Calculated properties

When LaInAl (P-6m2) is calculated with PET-OMat-S (machine-learned potential), the isotropic shear modulus μ (Hill approximation) is 38.18 GPa, the polycrystalline Young's modulus (Hill) is 92.46 GPa, the elastic modulus C11 is 122.2 GPa, the elastic modulus C12 is 32.30 GPa, the elastic modulus C13 is 38.36 GPa and the elastic modulus C33 is 53.49 GPa.

When a substitutional tellurium impurity at the tantalum site (site 2 of 2) in 6R-tantalum diselenide (1/8 substitution) is calculated with HISS, the electronic DOS in a window of about ±0.4 eV centered on the Fermi energy is 0.353 states/eV per atom.

We ran DFT-PBEsol on a neutral zinc-site vacancy (next to 4 Ir and 8 Zn) in Ir-Cu-Zn compound Ir2CuZn5 (I4/mmm, #139) (32-atom supercell) and found that its electronic DOS in a window of about ±0.4 eV centered on the Fermi energy is 0.335 states/eV per atom.

We ran DFT-PBEsol on the (010) surface of In2Ga3As3Sb2 (Cm) (6.4 Å film) and found that its valence band maximum below the vacuum level is 4.79 eV.

When the Y-Rh compound Y7Rh3 (P63mc, #186) is calculated with DFT-HSE06, the electronic DOS in a window of about ±0.4 eV centered on the Fermi energy is 0.857 states/eV per atom.

We ran PET-OMAD-S (machine-learned potential) on a neutral tin-site vacancy in Ba-Sn-Bi compound Ba2SnBi2 (P4/mbm, #127) (30-atom supercell, referenced to the pure elements) and found that its formation enthalpy is 0.47 eV.

We ran HISS on the (100) surface of InGa3 (I4/mmm) (4.1 Å film) and found that its calculated bandgap is 0.00 eV.

We ran DFT (LDA) on the (0001) surface of BiAs3 (R-3m) (7.3 Å film) (remark: doubtful: it includes the strain energy of another functional's geometry) and found that its E_surf is 0.33 J/m2.